crystal  case  theory  remark  ¹⁷O quadrupolar coupling constant C_Q [MHz]
amorphous InGaZnO4 of low density (5.53 g/cm³)  O atom (bonded to 1 In, 1 Ga and 1 Zn; 2.84 Å from the defect) at an O vacancy (charge 0; the missing O was bonded to 3 In and 1 Ga; nearest metals In at 1.5 Å, Ga at 1.8 Å, In at 2.6 Å, In at 2.7 Å and Ga at 3.2 Å)  HSE06 on r2SCAN geometries  such values missed their lab check; a learned potential made the glass; includes a lasting rearrangement of the glass  5.13